MgTi2N3 (space group Immm, no. 71), spin-orbit: if heavy / phonons alone in r²SCAN, at 300 K / phonon-limited resistivity at 300 K 26.29 μΩ cm / mean free path of electrons at 300 K in r2SCAN, with any correction for spin-orbit coupling 5.5 nm
Sn2Sb2Se5 (space group P-3m1) / r²SCAN+rVV10 / bulk modulus 40 GPa
ordered ZnSn0.5Ge0.5P2 (space group I-4, no. 82) / hybrid DFT (HSE06) / calculated least direct gap 2.06 eV / calculated band gap with spin-orbit coupling 1.87 eV
InBr2 (space group Pnna, no. 52) / r²SCANh / static dielectric constant 14.8